When TiScBeBO6 (R3) (temperature: 300, grain: 20) is calculated with Boltzmann equation in PET-MAD, on a structure that the potential relaxed and DFT didn't, the mean LTC in 20 nm grains at 300 K from Boltzmann transport calculations using a machine-learned force field is 4.66 W/mK. When Al7Be4NaO15 (R3m) (temperature: 300, grain: 20) is calculated with Boltzmann equation in PET-MAD, on a structure that the potential relaxed and DFT didn't, the mean LTC in 20 nm grains at 300 K from Boltzmann transport calculations using a machine-learned force field is 4.64 W/mK.